First-principles data

Task: estimate the r2SCAN meta-GGA result for Mg3RhCu2 in P-3m1, #164.
Answer: mean Bader basin volume (Mg) 5.6 Å³, mean Bader basin volume (Rh) 28.6 Å³ and mean Bader basin volume (Cu) 22.3 Å³

Q: What does r2SCAN meta-GGA give for the 119Sn Mössbauer effect in Mn2Ir5SnB2 in P4/mbm, #127?
A: The isomer shift against CaSnO3 or SnO2 (Sn) is 1.14 mm/s, the quadrupole splitting (Sn) is -1.00 mm/s, the field gradient Vzz (Sn) is 12.0 ×10²¹ V/m² and the field gradient's asymmetry (Sn) is 0.00.